First-principles data

crystal	case	theory	remark	result
O(2×2)/Ru(0001) surface with hcp-site O at 1/4 ML coverage	surface Ru atom (bonded to H, O and 9 Ru, and to N of the adsorbate; 0.9 Å below the adsorbate-free surface's top heavy atom) beside the adsorbed product of the step NH3 → NH2* + H* (NH3 dissociates at a bond to H), adsorbed at a surface density of 0.99 × 10¹⁴ per cm²	RPBE ΔSCF on r²SCAN+rVV10 geometries	the product may have lower forms	binding energy of the Ru 3d5/2 photoemission line (zero at the Fermi level, calibrated using one measured line) 280.21 eV; ΔE_B(Ru 3d5/2) relative to the substrate line 0.22 eV
clean RuAl(110) surface	surface Ru atom (bonded to 6 Al and 4 Ru, and to O of the adsorbate; level with the adsorbate-free surface's top heavy atom; one of 4 alike) beside reacted O2 (split into 2 × O (on Al and Ru)), adsorbed at a surface density of 1.00 × 10¹⁴ per cm²	PBEsol ΔSCF on r²SCAN+rVV10 geometries	its lab check passed, but had no case like this; its calibration, in a metal, may not carry over; other products may be lower	binding energy of the Ru 3d5/2 photoemission line (zero at the Fermi level, calibrated using one measured line) 278.61 eV